Relaxed structures from a DFT study of Cl on S's site at the Zn core of the 30° Shockley partial in ZnS (F-43m)

They can include metastable forms and reference structures, such as a clean host or a free molecule. Learned potentials proposed many of the starting structures, and made any amorphous part.

The defect in the dipole's cell (ClS287Zn288, charge -1), relaxed in r2SCAN:
576
Lattice="20.4859 -18.6917 0.9476 19.2474 18.6917 -1.1336 0 0 15.2456" pbc="T T T"
Zn 12.667 9.682 -0.461
Zn 25.901 9.766 -0.522
S 12.692 12.036 -0.454
S 25.897 12.075 -0.482
S 21.553 5.831 -0.371
Zn 17.108 6.579 -0.368
Zn 23.732 6.633 -0.43
S 17.101 8.92 -0.397
S 23.714 8.954 -0.441
Zn 19.301 9.708 -0.393
S 19.316 12.043 -0.368
Zn 14.907 12.802 -0.38
Zn 21.519 12.844 -0.398
Zn 21.617 3.501 -0.289
S 21.554 15.174 -0.329
Zn 17.175 15.936 -0.288
Zn 19.605 0.383 -0.108
Zn 12.992 0.328 -0.028
Zn 17.558 -2.728 0.084
Zn 24.191 -2.733 0.098
S 15.389 -3.519 0.164
S 28.757 -3.451 0.197
Zn 28.742 -5.817 0.298
S 13.265 -6.654 0.359
Zn 11.036 -2.732 0.391
Zn 8.857 -5.837 0.559
S 8.841 -3.542 0.643
S 35.443 -3.547 0.645
Zn 30.989 -2.695 0.565
Zn 4.517 -2.706 0.749
S 37.777 -0.414 0.772
Zn 35.601 0.371 0.832
S 4.586 -0.373 0.854
S 31.092 -0.357 0.853
Zn 2.425 0.411 0.923
Zn 9.139 0.309 0.964
S 35.74 2.707 1.006
Zn 4.837 3.518 1.098
Zn 31.595 3.619 1.125
S 9.327 2.676 1.22
S 31.437 5.895 1.193
Cl 29.22 2.965 1.281
Zn 7.124 6.597 1.251
S 11.562 5.762 1.41
Zn 27.007 6.687 1.363
S 27.011 8.991 1.373
Zn 24.811 12.871 1.434
Zn 11.574 3.375 1.459
S 18.242 5.821 1.543
S 24.85 5.848 1.472
Zn 13.766 6.545 1.489
Zn 20.433 6.605 1.534
S 13.777 8.903 1.451
S 20.413 8.937 1.511
Zn 15.982 9.683 1.505
Zn 22.607 9.736 1.471
S 16.008 12.028 1.525
S 22.612 12.061 1.5
Zn 18.215 12.817 1.54
S 27.136 -0.454 1.627
S 16.119 2.706 1.599
S 22.743 2.714 1.619
Zn 18.303 3.483 1.623
Zn 24.903 3.528 1.554
S 18.263 15.155 1.61
Zn 20.474 15.96 1.585
S 20.723 -0.4 1.811
Zn 16.312 0.372 1.809
Zn 22.898 0.381 1.787
S 14.166 -0.413 1.881
S 23.087 -15.944 2.034
S 18.683 -3.508 1.997
S 25.325 -3.519 2.019
Zn 20.868 -2.73 1.973
Zn 27.53 -2.736 2.038
Zn 18.699 -15.18 2.075
S 18.761 -12.847 2.136
S 25.377 -12.827 2.118
Zn 20.969 -12.058 2.106
S 20.984 -9.723 2.12
Zn 23.191 -8.95 2.123
S 16.555 -6.621 2.148
S 23.176 -6.613 2.083
Zn 25.383 -5.854 2.119
Zn 18.744 -5.835 2.086
Zn 14.26 -2.73 2.066
Zn 29.216 0.441 2.129
Zn 14.411 -12.043 2.225
S 27.624 -9.734 2.187
Zn 16.585 -8.94 2.171
S 29.85 -6.607 2.223
S 14.39 -9.736 2.256
Zn 29.839 -8.971 2.278
Zn 12.159 -5.87 2.273
S 12.125 -3.584 2.26
Zn 9.971 -8.936 2.401
S 9.954 -6.635 2.447
Zn 32.072 -5.864 2.391
S 32.112 -3.515 2.461
S 5.581 -3.506 2.641
Zn 34.344 -2.758 2.554
Zn 7.796 -2.693 2.569
S 7.836 -0.387 2.749
S 34.487 -0.418 2.717
Zn 38.881 0.389 2.686
S 1.321 -0.392 2.82
Zn 32.28 0.326 2.807
Zn 5.707 0.409 2.765
Zn 34.658 3.494 2.924
S 5.932 2.748 3.004
S 32.444 2.695 3.028
Zn 8.203 3.439 3.111
Zn 30.354 6.67 3.134
S 8.222 5.81 3.164
S 28.141 5.929 3.25
S 10.455 8.919 3.248
Zn 10.447 6.549 3.298
Zn 12.668 9.681 3.348
Zn 25.901 9.766 3.289
S 25.897 12.074 3.328
S 12.764 2.668 3.406
S 26.015 2.694 3.439
S 14.91 5.802 3.406
S 21.555 5.83 3.44
Zn 17.108 6.579 3.442
Zn 23.736 6.63 3.385
S 17.1 8.921 3.413
S 23.715 8.952 3.369
Zn 19.3 9.709 3.417
S 12.692 12.033 3.352
S 19.315 12.044 3.442
Zn 14.905 12.804 3.43
Zn 21.518 12.844 3.413
S 19.442 2.714 3.54
Zn 14.953 3.453 3.483
Zn 21.62 3.499 3.517
Zn 28.07 3.668 3.51
S 21.553 15.174 3.481
Zn 17.174 15.937 3.523
Zn 26.219 0.329 3.63
S 10.932 -0.541 3.698
S 17.442 -0.401 3.729
S 24.014 -0.401 3.706
Zn 19.607 0.384 3.704
Zn 12.992 0.328 3.782
Zn 21.997 -15.168 3.943
S 21.999 -3.505 3.891
Zn 17.559 -2.727 3.896
Zn 24.196 -2.731 3.907
S 19.782 -15.965 3.97
S 22.065 -12.829 4.007
Zn 17.675 -12.063 4.049
Zn 24.283 -12.053 4.023
S 24.307 -9.708 4.032
Zn 19.881 -8.945 4.027
S 19.861 -6.614 3.994
S 26.533 -6.588 4.034
Zn 22.059 -5.838 3.982
S 15.39 -3.518 3.976
S 28.762 -3.415 3.993
S 15.472 -12.865 4.118
S 17.681 -9.734 4.071
Zn 26.525 -8.943 4.084
Zn 15.441 -5.834 4.057
Zn 28.742 -5.784 4.103
Zn 13.289 -8.958 4.174
S 13.265 -6.655 4.171
Zn 11.036 -2.731 4.202
S 11.081 -9.717 4.291
Zn 8.857 -5.838 4.37
Zn 31.02 -2.735 4.385
Zn 29.302 0.65 4.436
S 8.84 -3.542 4.454
S 35.442 -3.545 4.455
Zn 4.516 -2.706 4.559
S 37.781 -0.413 4.584
Zn 35.599 0.366 4.635
S 4.585 -0.373 4.665
Zn 2.425 0.411 4.733
S 31.348 -0.451 4.802
Zn 9.138 0.309 4.775
S 35.742 2.704 4.81
Zn 4.836 3.519 4.908
S 9.326 2.676 5.031
Zn 31.455 3.589 4.963
S 31.459 5.895 5.013
Zn 7.124 6.598 5.061
S 29.286 2.863 5.248
S 11.561 5.762 5.221
Zn 27.022 6.692 5.179
S 27.012 8.994 5.184
Zn 24.811 12.87 5.245
Zn 11.573 3.375 5.269
Zn 24.903 3.512 5.341
S 24.859 5.841 5.279
Zn 13.765 6.545 5.3
Zn 20.432 6.605 5.343
S 13.777 8.902 5.262
S 20.413 8.938 5.321
Zn 15.982 9.683 5.315
Zn 22.608 9.736 5.28
S 16.008 12.028 5.335
S 22.611 12.061 5.31
S 16.119 2.707 5.409
S 22.738 2.715 5.429
Zn 18.303 3.485 5.431
S 18.241 5.822 5.354
Zn 18.215 12.817 5.351
S 18.264 15.155 5.421
Zn 20.475 15.961 5.396
S 20.727 -0.399 5.623
S 27.407 -0.336 5.575
Zn 16.311 0.373 5.619
Zn 22.898 0.384 5.589
S 14.166 -0.412 5.692
S 23.086 -15.943 5.844
S 18.687 -3.506 5.809
S 25.372 -3.475 5.825
Zn 20.871 -2.729 5.784
Zn 27.576 -2.654 5.844
Zn 18.699 -15.179 5.88
S 18.765 -12.845 5.946
S 25.377 -12.827 5.929
Zn 20.972 -12.052 5.916
S 20.991 -9.716 5.931
Zn 23.199 -8.936 5.933
S 23.193 -6.595 5.893
Zn 18.746 -5.832 5.897
Zn 25.402 -5.82 5.924
Zn 14.261 -2.729 5.878
Zn 14.417 -12.044 6.037
S 27.624 -9.734 5.999
Zn 16.589 -8.937 5.981
S 16.558 -6.618 5.959
S 29.849 -6.606 6.027
S 14.397 -9.734 6.068
Zn 29.837 -8.971 6.085
Zn 12.16 -5.869 6.085
S 12.125 -3.583 6.071
Zn 9.973 -8.935 6.212
Zn 32.079 -5.895 6.209
S 9.955 -6.633 6.258
S 32.131 -3.553 6.291
Zn 34.354 -2.772 6.373
Zn 7.795 -2.693 6.38
S 5.58 -3.506 6.451
Zn 38.883 0.391 6.497
S 1.324 -0.391 6.632
S 7.835 -0.387 6.56
S 34.561 -0.434 6.571
Zn 5.707 0.409 6.575
Zn 32.416 0.404 6.648
Zn 34.706 3.516 6.735
S 5.932 2.749 6.814
S 32.509 2.731 6.846
Zn 8.203 3.439 6.922
Zn 30.346 6.672 6.927
S 8.221 5.81 6.975
Zn 28.138 3.633 7.103
S 28.138 5.933 7.074
Zn 10.447 6.549 7.109
S 10.455 8.919 7.058
Zn 25.902 9.765 7.101
S 25.896 12.075 7.139
S 12.763 2.668 7.217
S 14.909 5.803 7.217
S 21.555 5.833 7.249
Zn 23.739 6.628 7.186
S 17.1 8.921 7.224
S 23.715 8.952 7.178
Zn 12.67 9.671 7.164
Zn 19.3 9.709 7.227
S 12.697 12.023 7.174
Zn 14.911 12.794 7.245
Zn 21.518 12.844 7.223
S 19.44 2.717 7.35
S 26.013 2.747 7.262
Zn 14.951 3.453 7.293
Zn 21.617 3.504 7.323
Zn 17.107 6.579 7.252
S 19.315 12.044 7.252
S 21.554 15.174 7.292
Zn 17.183 15.932 7.338
Zn 26.185 0.417 7.387
S 10.93 -0.542 7.508
S 17.441 -0.4 7.539
S 24.029 -0.393 7.509
Zn 19.605 0.387 7.511
Zn 12.989 0.329 7.592
S 22.013 -3.495 7.7
Zn 17.56 -2.726 7.707
Zn 24.213 -2.727 7.705
S 19.782 -15.963 7.779
Zn 21.998 -15.166 7.753
S 22.066 -12.827 7.818
Zn 24.284 -12.051 7.833
S 24.307 -9.705 7.843
Zn 19.888 -8.938 7.838
S 19.868 -6.607 7.805
S 26.531 -6.585 7.844
Zn 22.066 -5.831 7.791
S 15.391 -3.517 7.787
S 28.757 -3.431 7.809
S 15.489 -12.851 7.932
Zn 17.688 -12.052 7.861
S 17.689 -9.725 7.882
Zn 26.524 -8.942 7.894
Zn 15.442 -5.833 7.867
Zn 28.743 -5.805 7.912
Zn 13.29 -8.957 7.982
S 13.267 -6.654 7.982
Zn 11.035 -2.731 8.013
S 11.082 -9.713 8.103
Zn 8.856 -5.837 8.181
Zn 30.995 -2.778 8.174
S 35.452 -3.555 8.275
S 8.839 -3.542 8.264
Zn 4.517 -2.705 8.37
S 37.808 -0.419 8.41
S 4.587 -0.373 8.476
S 31.211 -0.413 8.508
Zn 2.426 0.412 8.545
Zn 35.644 0.378 8.475
Zn 9.137 0.309 8.585
S 35.765 2.711 8.632
Zn 4.837 3.52 8.719
S 9.326 2.676 8.842
Zn 31.479 3.59 8.751
S 31.449 5.891 8.817
Zn 29.259 0.613 8.883
Zn 7.125 6.599 8.872
S 29.268 2.861 8.993
S 11.561 5.761 9.032
Zn 27.019 6.691 8.983
S 27.011 8.996 8.998
Zn 11.574 3.374 9.081
Zn 24.89 3.536 9.149
S 24.851 5.858 9.095
Zn 13.766 6.543 9.114
S 13.778 8.9 9.078
S 20.412 8.939 9.131
Zn 15.984 9.679 9.129
Zn 22.607 9.736 9.088
S 22.611 12.061 9.121
Zn 24.811 12.873 9.054
S 16.116 2.708 9.22
S 22.733 2.722 9.24
Zn 18.299 3.486 9.24
S 18.24 5.823 9.164
Zn 20.431 6.608 9.151
S 16.011 12.024 9.151
Zn 18.218 12.814 9.165
S 18.268 15.151 9.238
Zn 20.479 15.959 9.21
S 20.728 -0.396 9.428
S 27.316 -0.386 9.374
Zn 16.306 0.374 9.427
Zn 22.896 0.394 9.389
S 14.162 -0.412 9.502
S 18.69 -3.504 9.619
S 25.362 -3.482 9.64
Zn 20.874 -2.727 9.591
S 23.087 -15.942 9.655
Zn 18.719 -15.174 9.698
S 25.377 -12.825 9.74
Zn 20.978 -12.05 9.728
S 20.993 -9.713 9.743
Zn 23.199 -8.937 9.745
S 23.191 -6.595 9.705
Zn 18.748 -5.831 9.708
Zn 25.398 -5.832 9.738
Zn 14.259 -2.729 9.688
Zn 27.577 -2.74 9.676
S 18.772 -12.841 9.76
Zn 14.412 -12.046 9.843
S 27.624 -9.732 9.809
Zn 16.588 -8.938 9.792
S 16.559 -6.618 9.77
S 29.851 -6.607 9.84
S 14.395 -9.735 9.878
Zn 29.84 -8.974 9.897
Zn 12.159 -5.869 9.895
S 12.124 -3.583 9.882
Zn 9.97 -8.933 10.02
Zn 32.077 -5.885 10.017
S 9.954 -6.632 10.07
S 32.118 -3.528 10.091
Zn 34.355 -2.775 10.178
Zn 7.795 -2.692 10.191
S 5.58 -3.504 10.262
Zn 38.897 0.392 10.322
S 1.333 -0.394 10.449
S 7.836 -0.387 10.372
S 34.496 -0.427 10.355
Zn 5.708 0.409 10.387
Zn 32.355 0.414 10.42
Zn 34.703 3.517 10.542
S 5.932 2.749 10.626
S 32.492 2.732 10.65
Zn 8.203 3.439 10.733
Zn 30.346 6.673 10.731
S 8.222 5.81 10.786
Zn 28.121 3.623 10.885
S 28.14 5.918 10.877
Zn 10.448 6.548 10.921
S 10.456 8.919 10.869
Zn 25.898 9.774 10.907
S 12.764 2.668 11.029
S 14.91 5.801 11.031
Zn 23.729 6.638 10.998
S 17.102 8.919 11.038
S 23.712 8.959 10.991
Zn 12.668 9.68 10.975
Zn 19.302 9.707 11.041
S 12.692 12.035 10.983
S 25.895 12.081 10.95
Zn 21.52 12.843 11.036
S 26.002 2.747 11.068
Zn 14.953 3.452 11.107
Zn 21.607 3.508 11.133
S 21.55 5.837 11.061
Zn 17.108 6.578 11.066
S 19.318 12.042 11.066
Zn 14.909 12.798 11.056
S 21.556 15.173 11.106
Zn 17.179 15.934 11.148
Zn 26.149 0.432 11.239
S 19.434 2.717 11.159
S 10.932 -0.541 11.321
S 17.432 -0.402 11.346
S 24.01 -0.398 11.313
Zn 19.593 0.387 11.312
Zn 12.991 0.329 11.406
S 22.007 -3.498 11.512
Zn 17.558 -2.728 11.516
Zn 24.204 -2.734 11.526
S 19.792 -15.963 11.598
Zn 22.006 -15.165 11.567
S 22.068 -12.827 11.631
Zn 24.285 -12.052 11.646
Zn 19.886 -8.94 11.649
S 19.865 -6.609 11.616
Zn 22.063 -5.835 11.604
S 15.388 -3.518 11.597
S 28.753 -3.443 11.634
S 15.483 -12.851 11.741
Zn 17.685 -12.054 11.671
S 17.686 -9.727 11.693
S 24.307 -9.706 11.655
Zn 26.524 -8.947 11.707
S 26.528 -6.589 11.659
Zn 15.44 -5.834 11.677
Zn 28.743 -5.821 11.73
Zn 13.288 -8.958 11.791
S 13.265 -6.655 11.793
Zn 11.036 -2.73 11.824
S 11.079 -9.715 11.913
Zn 8.856 -5.835 11.992
Zn 30.992 -2.777 11.994
S 8.84 -3.54 12.076
S 35.445 -3.549 12.083
Zn 4.519 -2.706 12.183
S 37.779 -0.415 12.211
S 4.591 -0.374 12.29
S 31.185 -0.407 12.299
Zn 35.605 0.374 12.271
Zn 9.138 0.31 12.397
Zn 2.431 0.411 12.361
S 35.755 2.708 12.438
Zn 4.839 3.518 12.532
Zn 31.477 3.597 12.562
S 31.447 5.892 12.625
S 9.326 2.677 12.653
Zn 7.125 6.596 12.684
Zn 29.246 0.6 12.8
S 29.262 2.856 12.785
S 11.561 5.762 12.844
Zn 27.01 6.705 12.775
S 27.009 9.003 12.802
Zn 11.574 3.375 12.893
S 24.848 5.86 12.902
Zn 13.766 6.545 12.924
S 13.777 8.903 12.888
S 20.413 8.937 12.946
Zn 15.983 9.682 12.94
Zn 22.607 9.737 12.904
S 22.612 12.061 12.935
Zn 24.812 12.872 12.869
S 16.118 2.706 13.034
S 22.723 2.721 13.046
Zn 24.874 3.54 12.964
S 18.241 5.82 12.978
Zn 20.431 6.606 12.968
S 16.01 12.027 12.961
Zn 18.217 12.816 12.975
S 18.265 15.153 13.046
Zn 20.477 15.959 13.02
Zn 18.302 3.483 13.057
S 20.699 -0.403 13.23
S 27.288 -0.4 13.162
Zn 16.311 0.372 13.242
Zn 22.857 0.392 13.189
S 14.165 -0.413 13.315
S 18.682 -3.509 13.429
Zn 20.865 -2.732 13.404
S 23.089 -15.943 13.47
Zn 18.713 -15.176 13.508
Zn 20.974 -12.053 13.54
S 23.186 -6.6 13.518
Zn 18.743 -5.835 13.519
S 25.352 -3.487 13.456
Zn 27.568 -2.755 13.51
Zn 14.26 -2.73 13.5
S 18.766 -12.844 13.571
S 25.378 -12.827 13.552
S 20.989 -9.717 13.555
S 27.625 -9.736 13.62
Zn 16.586 -8.939 13.603
Zn 23.197 -8.941 13.558
S 16.555 -6.62 13.581
Zn 25.394 -5.837 13.555
Zn 14.413 -12.044 13.655
S 14.392 -9.736 13.689
Zn 29.84 -8.978 13.71
S 29.851 -6.613 13.655
Zn 12.16 -5.869 13.706
S 12.125 -3.583 13.693
Zn 9.971 -8.932 13.83
Zn 32.072 -5.873 13.832
S 9.955 -6.631 13.881
S 32.107 -3.518 13.909
Zn 34.344 -2.772 13.991
Zn 7.797 -2.693 14.003
S 5.582 -3.505 14.076
Zn 38.883 0.39 14.123
S 7.838 -0.387 14.185
S 34.483 -0.425 14.16
Zn 5.71 0.409 14.201
S 1.323 -0.392 14.256
Zn 32.324 0.375 14.273
Zn 34.702 3.512 14.35
S 5.933 2.748 14.439
S 32.487 2.718 14.446
Zn 8.204 3.439 14.545
Zn 30.353 6.679 14.538
Zn 28.041 3.694 14.566
S 8.222 5.81 14.598
S 28.133 5.956 14.678
Zn 10.448 6.55 14.733
S 10.455 8.92 14.684
S 12.764 2.668 14.841
S 14.91 5.802 14.841
S 25.996 2.74 14.871
Zn 14.953 3.452 14.918
Zn 26.096 0.408 15.012
S 19.441 2.714 14.975
S 10.933 -0.542 15.134
S 23.95 -0.403 15.1
S 17.44 -0.402 15.163
S 21.994 -3.506 15.322
S 19.783 -15.965 15.409
Zn 21.999 -15.168 15.379
S 22.064 -12.83 15.442
S 19.859 -6.614 15.427
Zn 22.056 -5.84 15.417
Zn 17.68 -12.057 15.483
Zn 24.283 -12.056 15.457
S 17.681 -9.73 15.504
S 24.305 -9.711 15.466
Zn 26.523 -8.951 15.518
Zn 19.881 -8.944 15.461
S 26.527 -6.596 15.469
Zn 15.441 -5.834 15.49
S 15.476 -12.855 15.553
Zn 13.289 -8.956 15.604
S 11.08 -9.712 15.724
